compound, case, functional, remark, result
Ca5Sb3 on GaN(000-1), -, r²SCAN with HSE06 band edges, this method failed its lab check, electron Schottky barrier 0.45 eV; hole Schottky barrier 2.70 eV
Nb–In₂AsP(001) interface, -, r²SCAN with HSE06 band edges, this method failed a lab check: a barrier's change between two contacts on one III–V crystal; this method failed a lab check: a barrier's change between two nitrides or other such compounds on Si or Ge, electron Schottky barrier 0.03 eV; hole Schottky barrier 0.72 eV
ScNi₂–4H-SiC(0001) interface, -, r²SCAN with HSE06 band edges, this method failed its lab check, electron Schottky barrier 1.57 eV; hole Schottky barrier 1.56 eV
Bi(0001)/monolayer SnS, -, r²SCAN+rVV10 with HSE06 band edges, "this method failed a lab check: a barrier's change between two contacts, against spectra", electron Schottky barrier 0.96 eV; hole Schottky barrier 1.178 eV
ScB₂(10-11) [P6/mmm]/GeSe(100) [Pnma] contact, -, r²SCAN+rVV10 with HSE06 band edges, this method failed a lab check: a barrier's change between two metals on one substrate, electron Schottky barrier 0.40 eV; hole Schottky barrier 0.94 eV
Pnma Ir3Si4(100) on Cmce BaB2Se6(001), -, r²SCAN+rVV10 with HSE06 band edges, this method failed a lab check: a barrier's change between two metals on one substrate, electron Schottky barrier 0.90 eV; hole Schottky barrier 1.69 eV
Lu–In₂AsP(001) interface, -, r²SCAN with HSE06 band edges, this method failed a lab check: a barrier's change between two contacts on one III–V crystal; this method failed a lab check: a barrier's change between two nitrides or other such compounds on Si or Ge, electron Schottky barrier -0.27 eV; hole Schottky barrier 1.02 eV
I41/amd Sn(100) on P63mc ZnO(0001)A, -, r²SCAN+rVV10 with HSE06 band edges, this method failed a lab check: a barrier's change between two metals on one substrate, electron Schottky barrier -0.03 eV; hole Schottky barrier 2.55 eV
Sc(0001)/monolayer MoTe₂, -, r²SCAN+rVV10 with HSE06 band edges, "this method failed a lab check: a barrier's change between two contacts, against spectra", electron Schottky barrier 0.564 eV; hole Schottky barrier 0.812 eV
Pm-3m LaPd3(110) on I4/mmm La2O2Te(103), -, r²SCAN+rVV10 with HSE06 band edges, this method failed a lab check: a barrier's change between two metals on one substrate, electron Schottky barrier 1.34 eV; hole Schottky barrier 1.28 eV
Ir(001) bonded to rutile-structured ZnF₂(110), -, r²SCAN+rVV10 with HSE06 band edges, -, electron Schottky barrier 2.37 eV
ZrZn on AlGaN2(10-10), -, r²SCAN with HSE06 band edges, this method failed its lab check, electron Schottky barrier 0.96 eV; hole Schottky barrier 3.22 eV
Ag(001) on Ti-ended PbTiO3(100) (tetragonal perovskite structure), -, r²SCAN+rVV10 with HSE06 band edges, -, electron Schottky barrier 0.74 eV
S in place of Si at the interface of TiSi(111) on Si(001), 1.12×10¹⁴ per cm², HSE06, a lone dopant may differ; an idealized interface; the same calculation in r2SCAN failed its lab check, electron Schottky barrier height 0.47 eV; p-type SBH 0.68 eV
Be(0001) bonded to rock salt-structured MgO(110), -, r²SCAN+rVV10 with HSE06 band edges, -, electron Schottky barrier 2.76 eV
amorphous P₀.₈Y₀.₂O₂.₃ on GaN, -, r²SCAN with hybrid band edges, a learned potential made the glass; this method failed a lab check: barrier for electrons, conduction-band offset ΔE_c (barrier for electrons) 4.526 eV